formula, space group, system, method, remark, result
W_n (n = 6) on an α-cristobalite SiO2(101) slab carrying 4.9 surface NH2 groups/nm², -, lowest in energy among the heaped or upright isomers, r2SCAN+rVV10, "may include a change of the surface itself; the program warned about an electronic state; the surface is metastable, as it has a lower form", shortest W-W distance within the cluster 2.38 Å; shortest distance to a surface N atom 2.30 Å; net Bader charge on the cluster 0.02 e; net Hirshfeld spin moment on the cluster 1.8 μB; adhesion energy against the free cluster frozen in this shape (positive if bound) 3.85 eV
rhombohedral ZnInGaO4, No. 160, "B_In defect, host modeled as ordered, neutral charge state, relaxed off-site geometry similar to B_i + neighboring vacancy, 1E20 defects/cc", HSE06 (partly with r2SCAN force constants) + T-matrix and Boltzmann transport, "the same calculation in r2SCAN missed its lab check; the real, disordered material conducts heat much less well", mean phonon-defect scattering rate from the mass change alone (0.5 THz) 0.011 ns⁻¹; mean phonon-defect scattering rate from the mass change alone (1 THz) 0.17 ns⁻¹; mean phonon-defect scattering rate from the mass change alone (1.5 THz) 0.81 ns⁻¹; mean phonon-defect scattering rate from the mass change alone (2 THz) 1.9 ns⁻¹; mean phonon-defect scattering rate from the mass change alone (3 THz) 12 ns⁻¹; mean phonon-defect scattering rate from the mass change alone (4 THz) 30 ns⁻¹